Computed values

## rock-salt scandium(III) nitride [#225], (001) face, 13.6 Å thick film
MACE-MPA-0 (machine-learned potential) results
E_surf: 1.4 J m-2

## B2 NiMn [Pm-3m], (110) surface, 6.1 Å film
PBEsol results
E_surf: 2.1 J m-2

## hexagonal close-packed nickel, (0001) face, 11.9 Å thick film
WC results
remark: doubtful: it includes the strain energy of another functional's geometry
E_surf: 2.2 J m-2
observed: Ni (Fm-3m): mean surface energy = 2.28 J/m² (solid-vapor surface)

## Ti3CrCN3 [Cm], (010) surface, 7.5 Å film
PET-OMat-S (machine-learned potential) results
E_surf: 2.5 J m-2

## L12 LaPd3 [Pm-3m], (111) surface, 4.8 Å film
r2SCAN results
remark: doubtful: it includes the strain energy of another functional's geometry
E_surf: 1.1 J m-2

## LiAgF2 [I-42d], (110) surface, 3.7 Å film
PET-OMat-S (machine-learned potential) results
E_surf: 0.2 J m-2

## fcc copper, (001) face, 8.9 Å thick film
LDA results
E_surf: 2.0 J m-2
observed: Cu (Fm-3m): mean surface energy = 1.78 J/m²

## ZrPtGe [F-43m], (110) surface, 8.7 Å film
PET-OMat-S (machine-learned potential) results
E_surf: 1.8 J m-2

## SrYCoO4 [I4mm], (100) surface, 9.2 Å film
r2SCAN+rVV10 results
remark: doubtful: it includes the strain energy of another functional's geometry
E_surf: 1.7 J m-2

## wurtzite aluminum monophosphide [#186], (11-20) face, 9.7 Å thick film
WC results
remark: doubtful: it includes the strain energy of another functional's geometry
E_surf: 0.9 J m-2

## TiMoN₂ [#164], (10-10) face, 9.8 Å thick film
PBE results
remark: doubtful: it includes the strain energy of another functional's geometry
E_surf: 1.9 J m-2

## tetragonal tungsten silicide, (001) face, 3.9 Å thick film
PBE results
E_surf: 2.4 J m-2

## rock-salt columbium carbide [#225], (001) face, 9.0 Å thick film
PET-OMAD-S (machine-learned potential) results
E_surf: 1.4 J m-2
observed: NbC (Fm-3m): mean surface energy = 2.35 J/m²

## Fe₂RhCo [#225], (110) face, 6.1 Å thick film
MACE-MPA-0 (machine-learned potential) results
E_surf: 2.0 J m-2

## Heusler Co2MnSi [Fm-3m], (110) surface, 7.9 Å film
PBE results
remark: doubtful: it includes the strain energy of another functional's geometry
E_surf: 2.2 J m-2

## D019 MgCd3 [P63/mmc], (0001) surface, 7.6 Å film
PBE results
E_surf: 0.4 J m-2

## alpha-cristobalite SiO2 [P43212], (001) surface, 5.3 Å film
MACE-MPA-0 (machine-learned potential) results
E_surf: 1.9 J m-2
observed: SiO2 (phase not stated): mean surface energy = 0.3 J/m²

## D019 Ti₃Ga, (0001) face, 16.1 Å thick film
PET-OMAD-S (machine-learned potential) results
E_surf: 1.9 J m-2

## FeSi-type chromium monosilicide, (001) face, 9.1 Å thick film
WC results
remark: doubtful: it includes the strain energy of another functional's geometry
E_surf: 2.6 J m-2

## TaNb₃V₂C₆ [#12], (100) face, 4.6 Å thick film
PET-MAD-S 1.6 (machine-learned potential) results
E_surf: 3.5 J m-2

## Li₃As (trilithium arsenide) [#221], (111) face, 9.1 Å thick film
PBE results
remark: doubtful: it includes the strain energy of another functional's geometry
E_surf: 0.5 J m-2

## ordered Mg₀.₇₅Zn₀.₂₅O [#166], (11-20) face, 7.5 Å thick film
PBE results
remark: doubtful: it includes the strain energy of another functional's geometry
E_surf: 2.1 J m-2

## V2CN [P4/mmm], (110) surface, 4.1 Å film
PBE results
E_surf: 1.2 J m-2

## WMoSi4 [Cmmm], (100) surface, 4.6 Å film
PBE results
E_surf: 2.2 J m-2

## La₂Sb [#139], (100) face, 4.7 Å thick film
PBE results
E_surf: 0.8 J m-2

## 15R-zinc monosulfide [#160], (11-20) face, 7.7 Å thick film
PET-OMAD-S (machine-learned potential) results
E_surf: 0.5 J m-2

## BiInAsSb [R3m], (11-20) surface, 6.2 Å film
r2SCAN results
E_surf: 0.4 J m-2

## B20 CoSi [P213], (001) surface, 8.8 Å film
r2SCAN results
remark: doubtful: it includes the strain energy of another functional's geometry
E_surf: 2.1 J m-2

## PtCu6 [C2/m], (100) surface, 12.9 Å film
PET-OMAD-S (machine-learned potential) results
E_surf: 1.8 J m-2

## Ni₂Cu₃Al₅ [#8], (010) face, 6.0 Å thick film
r2SCAN results
E_surf: 1.7 J m-2

## InSn [#194], (10-10) face, 15.9 Å thick film
revPBE results
remark: doubtful: it includes the strain energy of another functional's geometry
E_surf: 0.3 J m-2

## LiFeP [P4/nmm], (100) surface, 9.2 Å film
SevenNet-0 (machine-learned potential) results
E_surf: 1.1 J m-2